Simulation summary

When a (100)-oriented surface of scandium iron arsenide ScFe4As2 in P4_2/mnm (10.4 Å film) is calculated with r2SCAN meta-GGA (remark: doubtful: it includes the strain energy of another functional's geometry), the surface formation energy is 1.41 J/m².